1. hydroxylated α-cristobalite SiO2(101) (single silanols, 4.9 OH/nm²), band of the Si-O stretch of OH bonded to Si (one mode per cell) at the reacting site after the step O-SiMe3* + GaMe3 → O-GaMe2* + SiMe4 (earlier: SiMe3(NMe2) binds at O-H and loses NMe2 as HNMe2), A_cell = 1.6 nm²: rev-vdW-DF2 (remark: the product may have lower forms) mean length of the bonds involved in the stretch 1.642 angstrom